Calculated properties

Task: estimate the PBE0-D3(BJ)//ωB97X-D3(BJ) result for the gas-phase dissociative ionization e⁻ + Sn(tBu)(NMe2)2 → Sn(tBu)(NMe2) + NMe2⁺ (rearranged) + 2 e⁻ (remark: not checked against measurements).
Answer: thermochemical threshold energy at 0 K 7.06 eV